First-principles data

Task: estimate the PBEsol0 result for SrCaSi [F-43m].
Answer: bulk modulus 36 GPa

Q: What does PET-MAD-S 1.6 (machine-learned potential) give for AlBAs2 [P-4m2] (biaxially strained by +1.5% in the (001) plane, cell otherwise fixed)?
A: The lowest optical phonon at the zone centre (negative if imaginary) is 93.37 cm⁻¹.

Task: estimate the BLYP result for Cu3Se2 [R32] (constrained to the Pd3Se2 lattice).
Answer: theoretical band gap 0.00 eV

Task: estimate the r2SCAN result for δ-WC ([0001]–[11-20] shear strain: +2.25%) (remark: without LO-TO splitting).
Answer: top optical phonon 633 cm-1

Q: What does HSE06+D3(BJ) give for PbCdBr2I2 [C2/m]?
A: The energy of formation is -1.07 eV/atom.

Task: estimate the LDA result for Mg2RuGa3 [R-3m].
Answer: density of states within about 0.2 eV of the Fermi level 0.386 states/eV per atom

Q: What does r2SCAN give for InGaAlP3 [Imm2] (remark: without LO-TO splitting)?
A: The top optical phonon is 434 cm-1.

Q: What does r2SCAN give for Sc2CuAgSn2S6 [Cm] (under uniaxial strain of -1% in the [100] direction)?
A: The lattice constant a is 13.38 Å, the lattice constant b is 3.799 Å, the lattice constant c is 10.16 Å, the density is 4.443 g/cm³, the mean distance to the nearest neighbour is 2.441 Å and the shortest distance from Cu to its first shell of neighbours is 2.279 Å.

Q: What does PET-OMat-S (machine-learned potential) give for LaCu4In [F-43m]?
A: The lowest optical phonon at the zone centre (negative if imaginary) is 99.84 cm⁻¹.

Task: estimate the PBEsol result for LaScSb [I4/mmm].
Answer: lowest optical phonon at the zone centre (negative if imaginary) 70.37 cm⁻¹

Q: What does PET-OMat-S (machine-learned potential) give for NbAlCo4 [F-43m]?
A: The lowest optical phonon at the zone centre (negative if imaginary) is -35.39 cm⁻¹.

Task: estimate the vdW-DF-cx result for L21 TiCo2Al (+2% axial strain along [110] at fixed cross-section).
Answer: net moment 0.24 μB/atom
As measured, unstrained TiCo2Al (L2_1 Heusler, Fm-3m) has a saturation moment per atom of 0.185 μB.